DFT results

Crystal  System  Functional  Remark  Result
a-InGaZnO4 (cooling rate 270 K/ps)  O atom (of those within 4 Å) whose 1s level changes most at an O vacancy (charge 0)  HSE06 on r2SCAN geometries  such values missed their lab check; a learned potential made the glass; some sites may ionize in a larger cell; some sites aren't minima in HSE06; some sites include a lasting rearrangement of the glass  size of the quadrupole coupling C_Q of ¹⁷O (mean over 32 sites) 3.82 MHz; size of the quadrupole coupling C_Q of ¹⁷O (lowest of 32 sites) 1.35 MHz; size of the quadrupole coupling C_Q of ¹⁷O (highest of 32 sites) 6.23 MHz; scatter (1σ) of the size of the quadrupole coupling C_Q of ¹⁷O (over 32 sites) 1.41 MHz; size of the quadrupole coupling C_Q of ¹⁷O (mean over the 3 sites where it's bonded to 2 Ga and 1 Zn) 4.69 MHz; size of the quadrupole coupling C_Q of ¹⁷O (mean over the 3 sites where it's bonded to 2 In, 1 Ga and 1 Zn) 2.54 MHz
amorphous InGaZnO_x (In/Ga/Zn molar ratio 1/1/4)  hydroxyl's O at an O vacancy holding two H (charge +2)  HSE06 on r2SCAN geometries  such values missed their lab check; a learned potential made the glass  size of the quadrupole coupling C_Q of ¹⁷O (mean over 4 sites) 5.68 MHz; size of the quadrupole coupling C_Q of ¹⁷O (lowest of 4 sites) 5.48 MHz; size of the quadrupole coupling C_Q of ¹⁷O (highest of 4 sites) 5.91 MHz; scatter (1σ) of the size of the quadrupole coupling C_Q of ¹⁷O (over 4 sites) 0.19 MHz
amorphous In-Zn oxide (In:Zn = 1:3)  O atom (of those within 4 Å) whose 1s level changes most at an O vacancy (charge +2)  HSE06 on r2SCAN geometries  such values missed their lab check; a learned potential made the glass; some sites include a lasting rearrangement of the glass  size of the quadrupole coupling C_Q of ¹⁷O (mean over the 3 sites where it's bonded to 4 Zn) 3.47 MHz
amorphous InGaZnO_x (In/Ga/Zn molar ratio 2/3/1)  O atom (of those within 4 Å) whose 1s level changes most at an O vacancy (charge 0)  LAK on r2SCAN geometries  such values missed their lab check; a learned potential made the glass; some sites may ionize in a larger cell  size of the quadrupole coupling C_Q of ¹⁷O (mean over 7 sites) 3.84 MHz; size of the quadrupole coupling C_Q of ¹⁷O (lowest of 7 sites) 2.80 MHz; size of the quadrupole coupling C_Q of ¹⁷O (highest of 7 sites) 5.21 MHz; scatter (1σ) of the size of the quadrupole coupling C_Q of ¹⁷O (over 7 sites) 0.84 MHz